First-principles data

* P for Si in the film (site 3, with 3 Ti, 1 Ge and 2 Si as neighbours) at a contact of amorphous Ti0.50(Si,Ge)0.50 on Si0.5Ge0.5, sample 17: r2SCAN (VASP, relaxed) dopant segregation energy referenced to the bulk -0.919 eV, change in electron Schottky barrier height -0.0118 eV, dopant-induced volume change -2.34 Å³
* Sb-for-Si substitution on the amorphous side of the Ti0.50(Si,Ge)0.50/Si0.5Ge0.5 junction (sample 9, site 3, local environment: 6 Ti, 1 Ge, 1 Si): PET-MAD (a learned potential, unrelaxed) dopant segregation energy referenced to the bulk -0.673 eV
* Se for Si in plane 1 (site 2, with 4 Si as neighbours) at a contact of amorphous Ti0.33Si0.67 on Si, sample 2: r2SCAN (VASP, relaxed) dopant segregation energy referenced to the bulk -1.36 eV, change in electron Schottky barrier height -0.179 eV, dopant-induced volume change 6.08 Å³
* Se_Ge defect at film site 10 of the a-Ti0.50(Si,Ge)0.50/Si0.5Ge0.5 contact (coordinated by 6 Ti and 1 Ge, wide sample 3): r2SCAN (VASP, relaxed) dopant segregation energy referenced to the bulk -2.70 eV, change in electron Schottky barrier height 0.0109 eV, dopant-induced volume change -0.0444 Å³
* In for Si in plane 1 (site 2, with 3 Co and 4 Si as neighbours) at a contact of amorphous Co0.50Si0.50 on Si, sample 1: HSE06 with spin–orbit coupling dopant segregation energy referenced to the bulk -0.929 eV, change in electron Schottky barrier height -0.0108 eV
* As in a void of the film (site 3, with 3 Ti, 3 Ge and 1 Si as neighbours) at a contact of amorphous Ti0.62(Si,Ge)0.38 on Si0.5Ge0.5, sample 1: r2SCAN (VASP, relaxed) dopant segregation energy referenced to the bulk -1.23 eV, change in electron Schottky barrier height 0.0142 eV, dopant-induced volume change 7.16 Å³
* Sn for Si in plane 1 (site 3, with 3 Ti and 3 Si as neighbours) at a contact of amorphous Ti0.50Si0.50 on Si, sample 23: PET-MAD (a learned potential, unrelaxed) dopant segregation energy referenced to the bulk -0.214 eV
* Sb-for-Si substitution at plane 4, site 1 (4-fold coordinated by Si) in a-Ti0.50Si0.50-on-Si contact sample 9: r2SCAN (VASP, relaxed) dopant segregation energy referenced to the bulk -0.0441 eV, change in electron Schottky barrier height -0.301 eV, dopant-induced volume change 10.6 Å³
* substitutional S on Ge site 3, coordinated by 4 Ti, 1 Ge and 1 Si, in atomic layer 1 of the Si0.5Ge0.5/amorphous Ti0.62(Si,Ge)0.38 interface (sample 4): r2SCAN (VASP, relaxed) dopant segregation energy referenced to the bulk -2.82 eV, change in electron Schottky barrier height -0.0225 eV, dopant-induced volume change 5.12 Å³
* sample 9 of the Si0.5Ge0.5/amorphous Ti0.50(Si,Ge)0.50 junction with Si replaced by Sn at site 1 of plane 1 (neighbour shell of 1 Ti, 2 Ge and 2 Si): HSE06 with spin–orbit coupling dopant segregation energy referenced to the bulk 0.147 eV, change in electron Schottky barrier height -0.0431 eV
* a-Ti0.33(Si,Ge)0.67/Si0.5Ge0.5 (contact sample 3, dopant: In on Ge, plane 2, site 3, NN: 1 Ge, 3 Si): r2SCAN (VASP, relaxed) dopant segregation energy referenced to the bulk -0.103 eV, change in electron Schottky barrier height 0.235 eV, dopant-induced volume change -1.54 Å³
* B for Si in the film (site 2, with 2 Ti, 1 Ge and 2 Si as neighbours) at a contact of amorphous Ti0.33(Si,Ge)0.67 on Si0.5Ge0.5, sample 2: HSE06 with spin–orbit coupling dopant segregation energy referenced to the bulk -0.416 eV, change in electron Schottky barrier height 0.0379 eV
* As impurity occupying Si site 8 in the amorphous Ti0.50Si0.50 contact film on Si (sample 1, neighbouring atoms: 7 Ti and 1 Si): r2SCAN (VASP, relaxed, force limit: 0.01) dopant segregation energy referenced to the bulk -1.16 eV, change in electron Schottky barrier height 0.00546 eV, dopant-induced volume change 2.23 Å³
* Ga for Ge in the film (site 3, with 4 Ti, 2 Ge and 1 Si as neighbours) at a contact of amorphous Ti0.50(Si,Ge)0.50 on Si0.5Ge0.5, sample 4: r2SCAN (our DFT code, unrelaxed) dopant segregation energy referenced to the bulk -0.347 eV, change in electron Schottky barrier height 0.0361 eV
* B for Ge in the film (site 4, with 6 Ti and 2 Ge as neighbours) at a contact of amorphous Ti0.50Ge0.50 on Ge, sample 1: r2SCAN (VASP, relaxed) dopant segregation energy referenced to the bulk -0.0239 eV, change in electron Schottky barrier height 0.0252 eV, dopant-induced volume change -12.1 Å³
* Ga-for-Si substitution at plane 3, site 3 (4-fold coordinated by Si) in a-Ti0.50Si0.50-on-Si contact sample 14: PET-MAD (a learned potential, unrelaxed) dopant segregation energy referenced to the bulk -0.479 eV
* B-for-Si substitution at plane 4, site 1 (4-fold coordinated by Si) in a-Ni0.50Si0.50-on-Si contact sample 1: r2SCAN (VASP, relaxed) dopant segregation energy referenced to the bulk -0.424 eV, change in electron Schottky barrier height 0.598 eV, dopant-induced volume change -10.2 Å³
* P_Si at the a-Ti0.50Si0.50/Si interface (wide sample 6, layer 1, site 5, nearest neighbors: 1 Ti, 4 Si): HSE06 with spin–orbit coupling dopant segregation energy referenced to the bulk -0.575 eV, change in electron Schottky barrier height -0.0637 eV
* S_Si at the a-Ti0.50Si0.50/Si interface (wide sample 4, layer 1, site 5, nearest neighbors: 3 Ti, 2 Si): HSE06 with spin–orbit coupling dopant segregation energy referenced to the bulk -2.33 eV, change in electron Schottky barrier height -0.029 eV
* B for Si in plane 5 (site 1, with 4 Si as neighbours) at a contact of amorphous Ti0.50Si0.50 on Si, sample 1: r2SCAN (VASP, relaxed, k points: 4) dopant segregation energy referenced to the bulk -0.556 eV, change in electron Schottky barrier height 0.866 eV, dopant-induced volume change -11.3 Å³
* In-for-Si substitution at plane 2, site 4 (4-fold coordinated by Si) in a-Ti0.50Si0.50-on-Si contact sample 24: HSE06 with spin–orbit coupling dopant segregation energy referenced to the bulk -0.807 eV, change in electron Schottky barrier height 0.415 eV
* P-for-Si substitution at plane 4, site 1 (4-fold coordinated by Si) in a-Pt0.50Si0.50-on-Si contact sample 3: r2SCAN (VASP, relaxed, k points: 4, spin orbit: False) dopant segregation energy referenced to the bulk -0.674 eV, change in electron Schottky barrier height -0.950 eV, dopant-induced volume change -1.46 Å³
* As-for-Si substitution at plane 1, site 1 (4-fold coordinated by Si) in a-Y0.33Si0.67-on-Si contact sample 4: r2SCAN (VASP, relaxed, force limit: 0.01) dopant segregation energy referenced to the bulk -0.575 eV, change in electron Schottky barrier height -0.265 eV, dopant-induced volume change 5.52 Å³
* C-doped a-Ti0.33Si0.67/Si contact sample 3 (dopant on Si site 2, layer 1, coordination: 1 Ti + 4 Si): r2SCAN (VASP, relaxed) dopant segregation energy referenced to the bulk -0.21 eV, change in electron Schottky barrier height 0.0987 eV, dopant-induced volume change -14.6 Å³